First-principles data

InGaZnO4 in a low-density amorphous state at 5.24 g/cm³, O atom (bonded to 1 In and 2 Ga; 2.88 Å from the defect) at an O vacancy holding two H (charge +2; as one H on metal and a hydroxyl; the missing O was bonded to 2 In and 1 Ga; nearest metals Ga at 1.8 Å, In at 2.3 Å, In at 2.4 Å, Ga at 3.2 Å and In at 3.4 Å) / r2SCAN (remark: such values missed their lab check; a learned potential made the glass) / electric quadrupole coupling constant C_Q of the O-17 nucleus 4.83 MHz / quadrupolar asymmetry 0.18